DFT results

Formula & Case & Method & Remark & Infrared intensity I⊥ (per cell, field perpendicular to the surface plane) [km/mol] \\
\hline
SiO2(101) (α-cristobalite, 4.9 single silanols/nm²) & band of the Si-O stretch of O bonded to Hf and Si (mixed with the Hf-O stretch of O bonded to Hf and Si; one mode per cell) at the reacting site before the step O-Hf(OMe)3* → O-HfH(OMe)2* + H2C=O (earlier: Hf(OMe)4 monomer binds at O-H and loses OMe as MeOH), cell area 1.6 nm² & r2SCAN+rVV10 & not checked against measurements & 450 \\